Computed values

[DD-PBE0] one N atom replacing one O atom in amorphous Ga-Zn oxide (Ga:Zn atomic ratio 5:1), Ga–O bond distances of 1.81, 1.87 and 1.96 Å at this oxygen site before the defect is introduced (remark: a learned potential made the glass; not checked against measurements, and a related check on crystals missed; one site in one model): reaction energy for filling the oxygen vacancy with ½N2 (charge state 0 → -1, Fermi level at the CBM, negative if favorable) = -0.90 eV, reaction energy for filling the oxygen vacancy with ½N2 (charge state +2 → -1, Fermi level at the CBM, negative if favorable) = -3.66 eV
[DFT (PBEsol)] polar orthorhombic (Pca21) HfO2 with Mg on 3.12% of the cation sites and compensating vacancies on 1.56% of the O sites, σ = 0, Hf31MgO63 SQS (one configuration), monodomain, direction 1 = longest axis, direction 3 = +P defined from the fluorite structure (remark: not checked against measurements): piezoelectric coefficient e33 = -1.20 C m⁻², piezoelectric coefficient e31 = -1.41 C m⁻², piezoelectric coefficient e32 = -1.36 C m⁻², piezoelectric coefficient e15 = -0.22 C m⁻², piezoelectric coefficient e24 = 0.65 C m⁻²
[HSE06 on r2SCAN+rVV10 geometries] boron-doped AlN, rocksalt phase, doping level 8.33% of cation sites, zero stress, one Al44B4N48 special quasirandom structure (SQS) (remark: this method missed its lab check): calculated bandgap energy (counting any defect levels) = 4.7 eV
[r2SCAN-D4//PBE0-D3(BJ)] the gas-phase reaction Zr(NEt2)(OMe)3 → Zr(OMe)3 + NEt2 (remark: not checked against measurements): ΔH_diss(298 K) of the bond = 327.9 kJ mol⁻¹
[RPBE//rev-vdW-DF2] CH2NH(ads) → CH2N(ads) + H(ads) on Al3Sc(111) with mixed Al/Sc termination: barrier height from the adsorbed reactant to the transition state = 1.39 eV, transition-state energy referenced to the vapour-phase reactant = 0.09 eV
[DFT (r2SCAN)] H at the Rh/TaN coincidence phase boundary, (111) plane of Rh against the Ta-terminated (0001) plane of WC-type TaN, interfacial solute density of one atom per 1.00 nm², 16:13 surface cells in coincidence at 13.9°, TaN side strained by 1.5% and 1.5% (remark: this method missed its lab check; an idealized interface, with no sites tried inside the TaN; the host has moments that may be an artifact; the conductor would break within itself first): ΔW_sep per solute atom (Rice-Wang), solute on the TaN fracture surface, negative for embrittlement = -1.27 eV, change in work of separation per unit area, solute on the TaN fracture surface = -0.20 J/m2
[RPBE//r2SCAN+rVV10] HfO2(-111) (monoclinic, fluorinated surface, 18.3 F/nm²), reaction Hf* + 4 F* + 4 HCOOH(g) → Hf vacancy + Hf(HCOO)4(g) + 4 HF(g) at a top Hf atom (originally bonded to already come out onto the surface, 6.3 Å from its site, and has 6 F), 1.31 nm² supercell with the surface rebuilt (remark: r2SCAN+rVV10 missed its lab check on which materials etch; the surface has many rebuilt forms, and lower ones may exist; the surface is metastable, as it has a lower form): overall reaction energy per removed atom = 2.75 eV
[LAK on r2SCAN geometries] amorphous InGaZnO4, Zn atom (bonded to 5 O; 3.87 Å from the defect) at an O vacancy (charge 0; the missing O was bonded to 2 In, 1 Ga and 1 Zn; nearest metals In at 2.0 Å, In at 2.1 Å, Ga at 2.4 Å, Zn at 2.4 Å and In at 3.2 Å) (remark: such values missed their lab check; a learned potential made the glass): ⁶⁷Zn quadrupole coupling constant (C_Q) = -9.5 MHz
[r2SCAN+rVV10] Si(100)-(2×1), with one H on each dimer atom, after adsorbing 5.1 HCl per nm², 1.18 nm² cell (remark: a rebuilt layer, which a real surface needn't reach; from a provisional projection): arithmetic mean of the Cl-Si ICOHP over added Cl atoms bonded to 1 Si = -7.28 eV, mean Cl-Si bond order (ICOBI) for added Cl bonded to 1 Si = 0.89
[r2SCAN+rVV10] amorphous SiO2 with a surface OH density of 4.1 nm⁻², reaction O-H* + SiH2I2 → O-SiHI2* + H2 (first ligand exchange), 1.45 nm² surface cell (remark: one patch of a glass that a learned potential made; charges from the smooth valence density): AIM charge of the reacting Si atom in the transition structure = 2.51 e
[LAK on r2SCAN geometries] non-crystalline In–Ga–Zn oxide with [In]:[Ga]:[Zn] = 10:1:1, In atom (bonded to 6 O at 2.08 to 2.37 Å), pristine structure from quench run 1 (remark: such values missed their lab check, which had only other elements; a learned potential made the glass): C_Q(¹¹⁵In) = -192 MHz
[B2GP-PLYP-D3(BJ)//ωB97X-D3(BJ)] gas-phase dissociation Nb(NtBu)Cl → NbCl + NtBu (remark: not checked against measurements): BDE(0 K) = 5.82 eV
[DFT (r2SCAN)] non-crystalline In–Ga–Zn oxide with [In]:[Ga]:[Zn] = 1:2:1, H atom (neighbours Zn at 1.67 Å (which has 3 O), Ga at 1.86 Å (4 O); nearest O at 2.47 and 2.63 Å) at interstitial H (charge -1; as H on metal; nearest metals Zn at 1.7 Å, Ga at 1.9 Å, Zn at 2.6 Å, Ga at 2.9 Å and In at 3.0 Å) (remark: such values missed their lab check, which had only other elements; a learned potential made the glass; usually not the lowest form at this charge; includes a lasting rearrangement of the glass): ²H quadrupole coupling constant C_Q = 0.056 MHz, EFG asymmetry parameter η = 0.23
[ωB97M-V//ωB97X-D3(BJ)] gaseous RuI(CO), name: carbonyliodoruthenium: Ru-centred 4d character of the orbital holding the additional electron in the structurally relaxed anion = 100 %, root-mean-square orbital radius r_rms of the excess electron (relaxed anion) = 1.1 Å
[one-shot HSE06 on r2SCAN+rVV10 orbitals and geometries] 6-cation-layer rutile (P42/mnm) TiO2(100) slab in vacuum, 2 by 2 cell, top and bottom faces each with 3 × (O removed, NH put in its place) per 54 Å² cell (remark: not checked against measurements; sensitive to the arrangement of H): Δ(E_vac − E_VBM) relative to the bare film (bulk VBM, mean of the two faces) = -1.46 eV
[r2SCAN+rVV10] InMe3 adsorbed on hydroxylated wurtzite ZnO(0001), with 5.6 bridging OH per nm², coverage 0.92 per nm², intact (remark: not checked against measurements; the slab has an unscreened polarization field; at best metastable, as a reacted form is lower in r2SCAN+rVV10; a bond of the surface opens): adsorption energy (negative if bound) = -1.52 eV
[B3LYP-D4/C-PCM] first transition state in the aqueous cleavage of the Si-O bond of SiF2-O in the ring SiF2O(SiH2O)3 (a cluster model of SiO2) by HF, 3 further explicit waters, etchant at 1 mol/L, associative path; at this point: Si-F forms and H transfer: d(Si–O) for the bond to the leaving group = 1.611 Å, absolute value of the imaginary frequency = 169 cm^-1, length of the forming Si–F bond = 2.346 Å, angle between the forming bond and the leaving-group bond = 79 deg
[RPBE//rev-vdW-DF2] HN(CH3)2* → N(CH3)2* + H* on Rh(111) (remark: not checked against measurements): ΔE_rxn (species adsorbed separately) = 0.37 eV
[transition-state theory on PBEsol with r2SCAN+rVV10's prefactor] one Ir adatom on Ir(111) with substitutional Cu at x = 0.25 in the first atomic layer (remark: not checked against measurements; the added element's arrangement is assumed): hopping rate per path in the easiest direction at 25 °C = 0.00051 s⁻¹, hopping rate per path in the easiest direction at 100 °C = 0.74 s⁻¹, hopping rate per path in the easiest direction at 250 °C = 3000 s⁻¹, hopping rate per path in the easiest direction at 400 °C = 300000 s⁻¹
[ωB97X-D3(BJ)] gaseous IrOCl3⁺, doublet, cation of: trichlorooxoiridium: Hirshfeld charge of the iridium atom = 0.69 e, Hirshfeld charge of the oxygen atom = -0.04 e, minimum Hirshfeld atomic charge q(Cl) = 0.10 e, most positive chlorine Hirshfeld atomic charge = 0.12 e, Hirshfeld spin on Ir = 0.44, Hirshfeld spin on O = 0.34
[DFT (PBEsol)] tetragonal (P42/nmc) Hf0.75Zr0.25O2 with La on 12.5% of the cation sites and compensating vacancies on 3.12% of the O sites, stress-free, one quasi-random Hf21Zr7La4O62 cell (remark: the same calculation in r2SCAN+rVV10 missed its lab check; the tetragonal cell is distorted, and is tetragonal only on average; nearer to cubic than to tetragonal): mean static k value at fixed strain = 33.7, smallest principal component of the clamped static dielectric tensor = 29.4, intermediate principal component of the static permittivity tensor (clamped) = 30.4, maximum principal static dielectric constant, strain-clamped = 41.2
[RPBE on rescaled rev-vdW-DF2 geometries] Ge in place of one Rh atom 4.3 Å below the Al/Rh-terminated RhAl(110) surface (remark: the same calculation in rev-vdW-DF2 missed its lab check on pure metals): substitution energy of Ge for Rh relative to bulk Ge and bulk Rh = 3.59 eV
[DFT-LDA] bilayer of α-In2Se3-type Ga2S3 (fourfold side down) midway between AbBcA BaAcB and AbBcA CbBaC stacking, stacking notation starts at the bottom, capitals mark anions (remark: not checked against measurements): energy relative to AbBcA BaAcB stacking = 15.97 meV per unit cell, interlayer gap Δz between the interfacial atomic planes = 3.131 Å, Δφ (electrostatic potential in vacuum, above minus below) = -2950.2 mV
[rev-vdW-DF2] RuH/Ru(0001) (remark: this method missed its lab check): formation energy with respect to solid Ru and gas-phase H2 = 0.96 eV
[RPBE+D4] Co dopant at the coincidence-site-lattice interface between Ru(0001) and two stacked graphene sheets, interfacial area of 0.82 nm² per solute, 13:16 surface-cell matching, rotated 13.9°, strains of -1% and -1% applied to the graphene (remark: the same calculation in r2SCAN missed its lab check; an idealized interface, with no sites tried inside the graphene): solute-induced change in the work of separation per solute atom in the Rice-Wang model, solute on the Ru side after fracture (negative = embrittling) = 0.08 eV
[HSE06 ΔSCF on r2SCAN+rVV10 geometries] germanium (100) surface (2×1) whose dimers each carry one hydrogen atom and one OH group, with all the groups on the same side of the row, N atom (in C9H24HfN3; bonded to 2 C and Hf; one of 3 alike) of the adsorbed product of the step O-H* + Hf(NEtMe)4 → O-Hf(NEtMe)3* + HNEtMe, surface concentration Γ = 0.78 nm⁻² (remark: its lab check passed, but had no case like this; the product may have lower forms): N 1s core ionization energy (relative to the vacuum level of the surface with no adsorbate, calibrated using one experimental peak) = 402.31 eV
[r2SCAN+rVV10] clean AlN(10-10) with adsorbed H2, coverage 1.08 per nm², reacted: split into H (on N) and H (on Al), 1 H-H bond opened (remark: not checked against measurements; other products may be lower): adsorption energy of the reacted state relative to the gas-phase molecule (negative if exothermic) = -1.37 eV
[ωB97M-V//r2SCAN+rVV10] Mo(C6H6)2 on an amorphous Al2O3 film surface with [OH] = 7.2 nm⁻², molecularly adsorbed at 0.90 per nm² (remark: not checked against measurements; one small patch, and a learned potential made the glass; the surface is metastable, as it has a lower form): adsorption energy (negative if bound) = -1.01 eV
[LAK on r2SCAN geometries] non-crystalline In–Ga–Zn oxide with [In]:[Ga]:[Zn] = 2:1:1, O atom (bonded to 2 In and 1 Ga; 3.41 Å from the defect) at an O vacancy (charge +2; the missing O was bonded to 2 In, 1 Ga and 1 Zn; nearest metals In at 2.1 Å, Zn at 2.4 Å, Ga at 2.4 Å, In at 2.7 Å and In at 3.5 Å) (remark: such values missed their lab check; a learned potential made the glass; the structure isn't a minimum in HSE06): ¹⁷O quadrupolar coupling constant C_Q = 4.78 MHz
[HSE06 on r2SCAN geometries] non-crystalline In–Ga–Zn oxide with [In]:[Ga]:[Zn] = 1:1:4, O atom (bonded to 1 In and 2 Zn; 3.35 Å from the defect) at an O vacancy (charge +2; the missing O was bonded to 1 In, 1 Ga and 1 Zn; nearest metals In at 2.3 Å, Zn at 2.5 Å, Ga at 2.7 Å, In at 3.4 Å and In at 3.5 Å) (remark: such values missed their lab check; a learned potential made the glass; the sign means little, as η is near 1): ¹⁷O quadrupolar coupling constant C_Q = 3.96 MHz
[PBEsol ΔSCF on r2SCAN+rVV10 geometries] clean (110) surface of RuAl, C atom (bonded to 2 H, N and C; one of 2 alike) of intact adsorbed HNEt2, surface concentration Γ = 1.00 nm⁻² (remark: its lab check passed, but had no case like this; the hole is probably overscreened in this small cell): C 1s core-level binding energy relative to E_F (calibrated against one experimental peak) = 286.18 eV
[r2SCAN+rVV10] wurtzite-structure AlN with 6.25% cation-site occupancy by silicon and 2.08% charge-compensating metal-site vacancies, (0001) thin film under +1% biaxial strain, one quasirandom Al44Si3N48 supercell: effective coordination number (ECN) of Al = 4.0, average bond length of Al = 1.895 Å, effective coordination number (ECN) of Si = 3.9, average bond length of Si = 1.771 Å, effective coordination number (ECN) of N = 3.9, average bond length of N = 1.884 Å